Formula  Case  observed  Theory  Theoretical band gap [eV]
w-AlN  (101̄0) surface, 16.2 Å thick layer  bulk AlN (wurtzite, P63mc): band gap 6.2 eV (298 K)  HSE06@PBE  4.1